Computed values

1. Sr₂ZrTaO₆ (space group Fm3̄m), uniaxial strain ε = -1% along [110]: DFT-HSE06 calculated band gap 0.00 eV
2. CuPtNi₂Al₂ (space group Amm2), uniaxial strain ε = +0.8% along [001]: DFT-r2SCAN calculated band gap 0.00 eV
3. Zr3Ni4Ge4 (space group Immm): DFT-r2SCAN calculated band gap 0.00 eV
4. C₆H₁₂CuN₂O₈ (space group P1̄): EV93 calculated band gap 1.16 eV
5. MgSbSe₃ (space group R3̄): r2SCAN+D3(BJ) calculated band gap 1.25 eV
6. GeSnO₃ (space group R3m): QSGW calculated band gap 3.19 eV
7. Pt₆GaGe (space group I4̄2m), -1.6% (001) biaxial strain: HISS+SOC calculated band gap 0.00 eV
8. Ta₂WAl (space group P4/mmm): DFT (LDA) calculated band gap 0.00 eV
9. AgPd₂Zn (space group Fm3̄m), at the lattice parameters of MgPd₂Zn: DFT-HSE06 calculated band gap 0.00 eV
10. ScPd₂Ga (space group Cmcm): DFT-HSE06 calculated band gap 0.00 eV
11. Hf2FeIr3 (space group Cmmm), +0.75% uniaxial strain along [001]: DFT-HSE06 calculated band gap 0.00 eV
12. Pt3SSe3Te2 (space group Cm): r2SCAN+rVV10 calculated band gap 0.00 eV